DFT results

[r2SCAN+rVV10] K2Cd3Te4 [#6], neutral v_Cd defect, Cd-rich: energy of formation = 1.8 eV
[r²SCAN] Ra2ZrTaO6 [#225], neutral v_O defect, O-rich: energy of formation = 7.1 eV
[r2SCAN+rVV10] Mg2Zn16P6Se9 [#22], neutral v_Zn defect, Zn-rich: energy of formation = 0.7 eV
[r²SCAN] MnPt [P4/mmm], neutral Mn vacancy, Mn-rich: energy of formation = 2.0 eV
[r2SCAN+rVV10] ordered ZnTe0.8Se0.2 [#156], neutral v_Te defect, Te-rich: energy of formation = 3.3 eV
[r²SCAN] LiHf3NiPd2AlSn2 [#44], neutral v_Ni defect, Ni-rich: energy of formation = 2.9 eV
[LDA] AuScHf2N2 [#194], neutral v_N defect, N-rich: energy of formation = 4.9 eV
[r2SCAN+rVV10] Bi2Zn2Sb4Te4Se2S5 [P-3m1], neutral Zn vacancy, Zn-rich: energy of formation = 3.1 eV
[HSE06] Be9Zn3As4Te6 [#21], neutral v_Te defect, Te-rich: energy of formation = 4.6 eV
[r²SCAN] Zn2MnTe3 [#36], neutral v_Mn defect, Mn-rich: energy of formation = 2.7 eV
[r2SCAN+rVV10] KNaZn2H2Te2 [P21/m], neutral Zn vacancy, Zn-rich: energy of formation = 2.1 eV
[r²SCAN] LaAl2N3 [Cmc21], neutral N vacancy, N-rich: energy of formation = 4.3 eV
[r²SCAN] Pt3Sn2 [#63], neutral v_Pt defect, Pt-rich: energy of formation = 0.8 eV
[r²SCAN] Ca2RuO4 [#61], neutral v_O defect, O-rich: energy of formation = 4.0 eV
[PBEsol] Sm4RhSn4 [#12], neutral v_Sn defect, Sn-rich: energy of formation = 2.5 eV
[r²SCAN] ZnHfZrN3 [#8], neutral v_Zn defect, Zn-rich: energy of formation = -0.2 eV
[r²SCAN] MgZr2O5 [#63], neutral v_O defect, O-rich: energy of formation = 6.7 eV
[r2SCAN+U] LiMoO2 [#166], neutral v_Mo defect, Mo-rich: energy of formation = 1.7 eV
[r²SCAN] Y2Hf3N6 [C2/m], neutral N vacancy, N-rich: energy of formation = 3.2 eV
[r2SCAN+rVV10] CaMo3S4 [#2], neutral v_S defect, S-rich: energy of formation = 3.7 eV
[r²SCAN] Li4HfTiO6 [#15], neutral v_O defect, O-rich: energy of formation = 6.6 eV
[r²SCAN] FeNiGa [#164], neutral v_Fe defect, Fe-rich: energy of formation = 0.1 eV
[r²SCAN] Gd2FeN3 [#71], neutral v_N defect, N-rich: energy of formation = 1.5 eV
[r2SCAN+U] Rb6MnW2O12 [#12], neutral v_O defect, O-rich: energy of formation = 1.9 eV
[r²SCAN] CuScS2 [#156], neutral v_S defect, S-rich: energy of formation = 3.3 eV
[r²SCAN] Zr3GeO8 [I-42m], neutral O vacancy, O-rich: energy of formation = 4.4 eV
[r²SCAN] Sr3Nb6F20 [P-3c1], neutral Nb vacancy, Nb-rich: energy of formation = 2.0 eV
[r²SCAN] TcFe2Pd5 [I4/mmm], neutral Fe vacancy, Fe-rich: energy of formation = 1.6 eV
[r²SCAN] Ca8As2S5 [#36], neutral v_S defect, S-rich: energy of formation = 5.3 eV
[r²SCAN] TiMoGa6 [#123], neutral v_Ga defect, Ga-rich: energy of formation = -0.3 eV
[r²SCAN] Cd9In14GeS32 [#12], neutral v_In defect, In-rich: energy of formation = 4.7 eV
[r²SCAN] Y6N5F [#12], neutral v_N defect, N-rich: energy of formation = 4.6 eV